Computed values

GaN, nitrogen-on-gallium antisite defect (N_{Ga}), total magnetic moment 1 μB for q = +3 and 0 μB for q = +2 by HISS (remark: such values missed their lab check) -> vertical emission energy if radiative (electron capture at charge +3) 2.54 eV, vertical photoionization energy (hole release from charge +3) 1.51 eV
monoclinic HfO2 (P21/c), interstitial Au, net spin 0 μB at charge +1 and 1 μB at charge 0 by HISS (remark: one charge is never the lowest (negative U); such values missed their lab check) -> vertical emission energy if radiative (electron capture at charge +1) 0.45 eV, vertical photoionization energy (electron release from charge 0) 3.01 eV